Simulation summary

crystal, system, theory, remark, result
gas-phase reaction between MoCl₅ and SiH₂ yielding the insertion product Mo(SiH₂Cl)Cl₄, -, ωB97X-D3(BJ), -, Mo-Cl distance (reacting bond in the first reactant) 2.28 Å; Mo-Cl Mayer bond order (reacting bond in the first reactant) 1.13; Hirshfeld charge on the Mo in the first reactant 0.65 e
"wurtzite GaN with Sc on 33.3% of the cation sites, with the dopants filling whole columns along c", "stress-free, Ga32Sc16N48 cell, uniform polarization reversal through the layered hexagonal structure", r2SCAN+rVV10, not checked against measurements, "switching barrier 211.7 meV per formula unit; energy of the reversed state relative to the start, with the dopants left in place -0.1 meV per formula unit"